a mean-field microkinetic model on rev-vdW-DF2 (worse than guessing on published processes) gives thermal ALD of Rh on Rh(111) using RhF₆ followed by AlH₃(N(CH₃)₃) (doses: 10 Pa for 2 s then 100 Pa for 10 s, with 5 s purges) (remark: this model missed its lab check; no growth of Rh, with solid AlF3 favoured; that may be false, as this functional puts deposition too far uphill; the co-reactant alone keeps depositing its own metal) a net Rh growth per cycle (200 °C) of 0.00 atoms/nm².

a mean-field microkinetic model on rev-vdW-DF2 (worse than guessing on published processes) gives thermal atomic layer deposition of RhSi from RhCl₃ and then SiH₃Cl on the silicon-terminated RhSi(011) surface (MnP structure, b < a < c) (doses: 10 Pa for 2 s then 100 Pa for 10 s, with 5 s purges) (remark: this model missed its lab check; growth from the precursor alone may be false; some by-products' volatility is assumed; saturation is unsure, as dense layers rebuild the surface; by-products leave only because the model's crowding weakens their binding; unlimited, CVD-like growth from an endless supply of gas, off the film's composition; growth may be false, as a reactant would probably just condense) a net Rh growth per cycle (400 °C) of 37000 atoms/nm² and a net Si growth per cycle (400 °C) of 14000 atoms/nm².